Computed values

Q: What does r²SCAN+rVV10 give for GdBi3O6 in Pa-3?
A: The calculated band gap is 3.0 eV.